Computed values

carbon disulphide [P4<sub>2</sub>/mnm, No. 136] by LDA (remark: doubtful) => hole mass (harmonic mean over directions) 1.189 m_e
Ba<sub>3</sub>ZnN<sub>2</sub>O [P4/mmm, No. 123] by MS-B86bl (remark: doubtful) => hole mass (harmonic mean over directions) 0.683 m_e